Calculated properties

inverse spinel MgGa2O4 [Imma] by r²SCAN → nearest neighbours (Ga–O) 1.86 Å, nearest neighbours (Mg–O) 2.04 Å
MgCdSe2 [P3m1] by r2SCAN+rVV10 → nearest neighbours (Mg–Se) 2.57 Å, nearest neighbours (Cd–Se) 2.63 Å